DFT results

r²SCAN run on orthorhombic ZnMg5 (space group No. 38), +3% biaxial strain in the (100) plane finished: DOS within ~0.2 eV of EF = 0.323 states/eV per atom, energy relative to the unstrained structure = 10.78 meV/atom, mean in-plane normal stress in the tension-positive convention = 2.507 GPa
vdW-DF-cx run on Ag4IrCu3 (space group C2/m) finished: DOS within ~0.2 eV of EF = 0.403 states/eV per atom
HSE06 run on orthorhombic Co2RhIrTa4 (space group No. 38), on the lattice of Zr4IrRhCo2 finished: DOS within ~0.2 eV of EF = 0.441 states/eV per atom, DOS spin polarization near EF = 21.46 %, maximum local spin moment = 1.946 μB
r²SCAN run on tetragonal SnHfSr2Se6 (space group No. 99) finished: DOS within ~0.2 eV of EF = 0.383 states/eV per atom
LDA run on rhombohedral PbSi8C (space group No. 160) (remark: doubtful) finished: DOS within ~0.2 eV of EF = 0.117 states/eV per atom
r²SCAN run on tetragonal Au4Ge (space group No. 87), on the lattice of Au4Sn finished: DOS within ~0.2 eV of EF = 0.365 states/eV per atom
rev-vdW-DF2 run on Sr4Au3Sb (space group I4/mmm), -2% biaxial strain in the (001) plane finished: DOS within ~0.2 eV of EF = 0.548 states/eV per atom
PBEsol run on TaNbSn4 (space group I422), +3% biaxial strain in the (110) plane finished: DOS within ~0.2 eV of EF = 0.629 states/eV per atom, energy relative to the unstrained structure = 26.68 meV/atom, mean in-plane normal stress in the tension-positive convention = 6.054 GPa
r²SCAN+D3(BJ) run on tetragonal Ta2Se (space group No. 129), -3% biaxial strain in the (001) plane, other dimensions held finished: DOS within ~0.2 eV of EF = 0.642 states/eV per atom, mean in-plane normal stress in the tension-positive convention = -13.29 GPa
LAK run on orthorhombic BiScLa3Sb3 (space group No. 38), on the lattice of La3YBiSb3 finished: DOS within ~0.2 eV of EF = 0.099 states/eV per atom
r²SCAN run on tetragonal Al3Cu2Pd (space group No. 123), +1.6% biaxial strain in the (001) plane finished: DOS within ~0.2 eV of EF = 0.238 states/eV per atom, energy relative to the unstrained structure = 3.474 meV/atom, mean in-plane normal stress in the tension-positive convention = 2.629 GPa
SCAN run on C54 TiSi2 (space group Fddd) finished: DOS within ~0.2 eV of EF = 0.347 states/eV per atom
r²SCAN run on cubic Fe4MnTi (space group No. 216), +3.38% shear strain between [001] and [110] (remark: doubtful) finished: DOS within ~0.2 eV of EF = 0.419 states/eV per atom, DOS spin polarization near EF = 37.30 %, maximum local spin moment = 3.598 μB
HSE06 run on rhombohedral AuAg (space group No. 166) finished: DOS within ~0.2 eV of EF = 0.224 states/eV per atom, ⟨vF⟩ = 16.16 10⁵ m/s
HSE06 run on tetragonal Cu3Ti2 (space group No. 129) finished: DOS within ~0.2 eV of EF = 0.291 states/eV per atom, DOS spin polarization near EF = -1.45 %, maximum local spin moment = 0.474 μB
PBEsol run on monoclinic Al5RhCo2Ir2 (space group No. 12) finished: DOS within ~0.2 eV of EF = 0.427 states/eV per atom
WC run on NiCoSn4 (space group I422) finished: DOS within ~0.2 eV of EF = 0.460 states/eV per atom
HSE06+D3(BJ) run on VNi2Te6 (space group C2/m), at 3 GPa finished: DOS within ~0.2 eV of EF = 0.301 states/eV per atom, DOS spin polarization near EF = 40.61 %, maximum local spin moment = 2.018 μB
r²SCAN run on HfPd2Al (space group P63/mmc) finished: DOS within ~0.2 eV of EF = 0.509 states/eV per atom
LDA run on orthorhombic AlNi2Mg2 (space group No. 71), +6.75% shear strain between [001] and [100] finished: DOS within ~0.2 eV of EF = 0.432 states/eV per atom
PBEsol run on C15 NbCo2 (space group Fd-3m), +3% uniaxial strain along [001], other dimensions held finished: DOS within ~0.2 eV of EF = 1.627 states/eV per atom, energy relative to the unstrained structure = 13.00 meV/atom, uniaxial stress (tension positive) = 10.88 GPa
LDA run on tetragonal Cu3CoSc4 (space group No. 123), -1.2% biaxial strain in the (001) plane finished: DOS within ~0.2 eV of EF = 0.787 states/eV per atom, mean in-plane normal stress in the tension-positive convention = -1.596 GPa
vdW-DF-cx run on tetragonal CuNiCo (space group No. 107) finished: DOS within ~0.2 eV of EF = 0.927 states/eV per atom, ⟨vF⟩ = 3.109 10⁵ m/s, DOS spin polarization near EF = -62.96 %, maximum local spin moment = 1.595 μB
HSE06 run on cubic RhV4Nb (space group No. 216), +3% uniaxial strain along [001] finished: DOS within ~0.2 eV of EF = 0.818 states/eV per atom, energy relative to the unstrained structure = 6.342 meV/atom, uniaxial stress (tension positive) = 4.649 GPa